First-principles data

formula, system, functional, remark, "infrared intensity (per cell, summed over both in-plane directions) [km/mol]"
alpha-cristobalite SiO2 (101) surface carrying 4.9 × 10¹⁴ single silanols/cm², "band of the O-H stretch of weakly hydrogen-bonded OH bonded to Si and Y (one mode per cell) at the reacting site after the step Y-O-H* + HfCl4 → Y-O-HfCl3* + HCl (earlier: YCp3 binds at O-H and loses Cp as CpH, then H2O replaces the grafted group's Cp with OH, releasing CpH (twice)), 1.6 nm² cell", DFT (PBEsol), "not checked against measurements; another conformer than in r2SCAN+rVV10; one OH had gained or lost an atom beforehand, which the equation doesn't show; the product may have lower forms; rough, from few k-points", 250